DFT results

Al4Sb3As (space group P-43m), Ir on Al's site, an ordered alloy, with the pure elements as reservoirs by rev-vdW-DF2 with HSE06 band edges (remark: a lower state may be missing; not checked against measurements) -> formation energy with the Fermi level at midgap 2.26 eV, lowest-formation-energy charge state at midgap 0.00 e
hafnon (HfSiO₄), Au(Hf), using elemental reference phases for the atomic chemical potentials by DFT-HSE06 (remark: a hybrid suits this metal reservoir poorly; not checked against measurements) -> formation energy with the Fermi level at midgap 12.77 eV, lowest-formation-energy charge state at midgap -2 e, defect formation energy at the valence band maximum (q = +3) 14.17 eV, defect formation energy at the valence band maximum (q = +2) 14.37 eV, defect formation energy at the valence band maximum (q = +1) 14.90 eV, defect formation energy at the valence band maximum (q = 0) 15.59 eV
Ge₄Se₃S (space group P1̄), I(Se), chemically ordered alloy, 2i position bonded to 3 germanium atoms at 2.57 Å on average, referenced to the pure elemental phases by DFT-HSE06 (remark: not checked against measurements) -> formation energy with the Fermi level at midgap 0.92 eV, lowest-formation-energy charge state at midgap 1 e, defect formation energy at the valence band maximum (q = +1) 0.19 eV, defect formation energy at the valence band maximum (q = -1) 2.85 eV
BiSbTe₃ (space group P2/m), Ptᵢ, atomically ordered alloy, each species in equilibrium with its pure elemental phase by DFT-HSE06 (remark: an unsure finite-size correction; a lower state may be missing; a hybrid suits this metal reservoir poorly; not checked against measurements) -> formation energy with the Fermi level at midgap 0.18 eV, lowest-formation-energy charge state at midgap 0.00 e, defect formation energy at the valence band maximum (q = 0) 0.18 eV